Simulation summary

With DFT (PBEsol), we obtain for a 2D form of I1 P1 Zr1 (+2% biaxial strain in its plane) (remark: doubtful) an E_vac − E_CBM of 4.8 eV.
Calculations on a sheet of MoW3S2Se6 with DFT (PBE) (remark: doubtful) yield an E_vac − E_CBM of 3.6 eV.
Calculations on a 2D form of S1 Sn1 (-1.5% biaxial strain in its plane) with HSE06@PBE yield an E_vac − E_CBM of 3.0 eV.
With DFT (PBE), we obtain for a 2D form of Hf1 Se4 Zr1 an E_vac − E_CBM of 5.2 eV.
With DFT (PBEsol), we obtain for a 2D form of As1 B1 an E_vac − E_CBM of 4.2 eV.
With r2SCAN meta-GGA, we obtain for a 2D form of Hf1 S2 an E_vac − E_CBM of 5.1 eV.
Calculations on a sheet of Ge2CO2 (+1.5% biaxial strain in its plane) with PBE+D3(BJ) yield an E_vac − E_CBM of 5.9 eV.
Calculations on a 2D form of Se1 Sn1 (+1.2% biaxial strain in its plane) with DFT (PBEsol) yield an E_vac − E_CBM of 3.6 eV.
With PBE+D3(BJ), we obtain for a 2D form of Sb2 Se1 Te2 (-3% biaxial strain in its plane) (remark: doubtful) an E_vac − E_CBM of 3.7 eV.
Calculations on a 2D form of Ca1 Cl4 Zn1 with HSEsol yield an E_vac − E_CBM of 3.2 eV.
With DFT (PBE), we obtain for a sheet of WTe2 an E_vac − E_CBM of 3.6 eV.
With HSE06@PBE, we obtain for a 2D form of B1 N1 an E_vac − E_CBM of 1.0 eV.
With DFT (PBEsol), we obtain for a sheet of WMoSe4 (-0.5% biaxial strain in its plane) an E_vac − E_CBM of 3.7 eV.
With HSE06@PBE, we obtain for a 2D form of Hf1 S2 Se2 Zr1 (+2% biaxial strain in its plane) (remark: doubtful) an E_vac − E_CBM of 4.7 eV.
With DFT (PBE), we obtain for a 2D form of Br4 Cd1 Hg1 an E_vac − E_CBM of 4.8 eV.
With HSE06 hybrid DFT, we obtain for a 2D form of Mo1 Te4 W1 an E_vac − E_CBM of 3.5 eV.
Calculations on a 2D form of As1 Bi1 O4 S4 Ta2 (on the lattice of BiPTa2O4S4) with WC (remark: doubtful) yield an E_vac − E_CBM of 4.1 eV.
Calculations on a 2D form of Pt1 Se8 Sn2 Zr1 (+2.25% biaxial strain in its plane) with r2SCAN meta-GGA yield an E_vac − E_CBM of 5.6 eV.
With r2SCAN meta-GGA, we obtain for a 2D form of Pt1 Te2 (+2.25% uniaxial strain along a shortest lattice vector, other dimensions held) an E_vac − E_CBM of 4.1 eV.
Calculations on a 2D form of Mo1 Te2 with r2SCAN meta-GGA yield an E_vac − E_CBM of 4.0 eV.
With HSE06@PBE, we obtain for a 2D form of Bi1 Sb3 Se2 Te4 an E_vac − E_CBM of 4.3 eV.
With HSE06@PBE, we obtain for a sheet of GeS an E_vac − E_CBM of 2.9 eV.
With r²SCAN+rVV10, we obtain for a 2D form of Cl1 Sc1 Te1 (-2% uniaxial strain along a shortest lattice vector) an E_vac − E_CBM of 4.9 eV.
With HSEsol, we obtain for a sheet of Ti3SnSe8 (remark: doubtful: the run may have ended in a false, metastable or unconverged electronic or spin state) an E_vac − E_CBM of 5.5 eV.
With r2SCAN meta-GGA, we obtain for a 2D form of S2 W1 (+1% uniaxial strain in its plane, at right angles to a shortest lattice vector) an E_vac − E_CBM of 4.1 eV.
Calculations on a 2D form of Hf1 Se6 Sn1 Zr1 (on the lattice of HfZrTiSe6) with DFT (PBE) yield an E_vac − E_CBM of 5.5 eV.
Calculations on a 2D form of Sb2 Sn1 Te4 (+1.5% biaxial strain in its plane) with r2SCAN meta-GGA yield an E_vac − E_CBM of 4.4 eV.
With DFT (PBEsol), we obtain for a 2D form of Mo1 S5 Se1 W2 (remark: doubtful) an E_vac − E_CBM of 3.8 eV.
With DFT (PBEsol), we obtain for a 2D form of Ge1 Sb2 Se2 Te2 (remark: doubtful) an E_vac − E_CBM of 5.2 eV.
Calculations on a 2D form of Mo1 Se1 Te1 with WC (remark: doubtful) yield an E_vac − E_CBM of 4.2 eV.
With r2SCAN meta-GGA, we obtain for a 2D form of Hg1 S1 Se2 V1 (on the lattice of HgPSe2S) an E_vac − E_CBM of 4.9 eV.
With DFT-LDA, we obtain for a sheet of Pb2SnGeS4 (remark: doubtful) an E_vac − E_CBM of 3.0 eV.